DFT results

Zr3TiRh4 (P4/mmm) | r2SCAN | unscreened plasma energy of free electrons 4.55 eV | least unscreened plasma energy over polarisations 4.15 eV | lowest plasmon 11.86 eV | plasmonic quality −ε1/ε2 at 633 nm 0.09 | sunlight absorbed by an opaque piece 40 % | daylight through a 10 nm film 29 %